SrCaAlTaO6 (#216) was studied in DFT (PBEsol), where its mean electronic relative permittivity equals 4.404, its long-wavelength refractive index (mean over directions) equals 2.098 and its birefringence (extraordinary less ordinary index) equals 0.000.